DFT results

S3SiTl in P-31m (+0.5% biaxial strain parallel to (0001)) was studied in r2SCAN+D3(BJ), where its strain energy equals 0.468 meV atom⁻¹ and its mean in-plane stress σ_∥ (positive = tensile) equals 0.656 GPa.
Cl4HgPbTl2 in C2/m (-2% biaxial strain parallel to (100)) was studied in r2SCAN+SOC, where its strain energy equals 1.943 meV atom⁻¹ and its mean in-plane stress σ_∥ (positive = tensile) equals -0.508 GPa.